Calculated properties

wurtzite GaN co-doped with Ca (16.7% of cation sites) and Si (16.7% of cation sites), (0001) film at 0% biaxial strain, one quasi-random Ga32Ca8Si8N48 cell, uniform polarization reversal through the layered hexagonal structure / DFT (LDA) (remark: the same calculation in r2SCAN+rVV10 missed its lab check; real films switch at far lower fields) / homogeneous-switching coercive field from the path's steepest slope, forward: 42.7 MV/cm / intrinsic E_c from the steepest slope of the path (backward): 46.1 MV/cm
Pca2_1 HfO2:Sr with 3.12% Sr on the cation sublattice and 1.56% compensating plus 1.56% uncompensated V_O on the O sublattice, stress-free, one quasi-random Hf31SrO62 cell, uniform polarization reversal with oxygen crossing the cation planes, through Pbcm / DFT (LDA) (remark: the same calculation in r2SCAN+rVV10 missed its lab check; real films switch at far lower fields) / homogeneous-switching coercive field from the path's steepest slope, forward: 18.8 MV/cm / intrinsic E_c from the steepest slope of the path (backward): 18.7 MV/cm
calcium-doped Hf0.75Zr0.25O2 in the polar Pca2_1 phase, Ca on 3.12% of cation sites with compensating V_O on 1.56% of O sites, stress-free, one quasi-random Hf23Zr8CaO63 cell, uniform polarization reversal with oxygen crossing the cation planes, through Pbcm / DFT-r2SCAN (remark: the same calculation in r2SCAN+rVV10 missed its lab check; real films switch at far lower fields) / homogeneous-switching coercive field from the path's steepest slope, forward: 18.3 MV/cm / intrinsic E_c from the steepest slope of the path (backward): 18.4 MV/cm
polar orthorhombic (Pca21) Hf0.5Zr0.5O2 with Y on 12.5% of the cation sites and W on 6.25% of the cation sites, stress-free, one quasi-random Hf13Zr13Y4W2O64 cell, uniform polarization reversal through the tetragonal structure / r2SCAN+rVV10 (remark: this method missed its lab check; real films switch at far lower fields) / homogeneous-switching coercive field from the path's steepest slope, forward: 11.4 MV/cm / intrinsic E_c from the steepest slope of the path (backward): 7.7 MV/cm
polar orthorhombic (Pca21) HfO2 with Sn on 6.25% of the cation sites, (001) film at +2% biaxial strain, one quasi-random Hf30Sn2O64 cell, uniform polarization reversal with oxygen crossing the cation planes, through Pbcm / DFT (LDA) (remark: the same calculation in r2SCAN+rVV10 missed its lab check; real films switch at far lower fields) / homogeneous-switching coercive field from the path's steepest slope, forward: 16.4 MV/cm / intrinsic E_c from the steepest slope of the path (backward): 16.4 MV/cm
wurtzite Al0.75Sc0.25N carrying Ti on the cation sublattice at 8.33% site occupancy and C on the anion sublattice at 8.33% site occupancy, stress-free, one quasi-random Al32Sc12Ti4C4N44 cell, uniform polarization reversal through the layered hexagonal structure / DFT-r2SCAN (remark: the same calculation in r2SCAN+rVV10 missed its lab check; real films switch at far lower fields) / homogeneous-switching coercive field from the path's steepest slope, forward: 14.3 MV/cm / intrinsic E_c from the steepest slope of the path (backward): 10.8 MV/cm
indium-doped ZrO2 in the polar Pca2_1 phase, In on 6.25% of cation sites with compensating V_O on 1.56% of O sites, (111) film at +2% biaxial strain, one quasi-random Zr30In2O63 cell, uniform polarization reversal with the polar and spacer layers swapping roles / DFT-PBEsol (remark: the same calculation in r2SCAN+rVV10 missed its lab check; real films switch at far lower fields) / homogeneous-switching coercive field from the path's steepest slope, forward: 6.0 MV/cm / intrinsic E_c from the steepest slope of the path (backward): 6.2 MV/cm
Pca2₁ ZrO2 with 12.5% Ce on the cation sites, (111) film at +2% biaxial strain, one quasi-random Zr28Ce4O64 cell, uniform polarization reversal with the polar and spacer layers swapping roles / r2SCAN+rVV10 (remark: this method missed its lab check; real films switch at far lower fields) / homogeneous-switching coercive field from the path's steepest slope, forward: 4.6 MV/cm / intrinsic E_c from the steepest slope of the path (backward): 3.9 MV/cm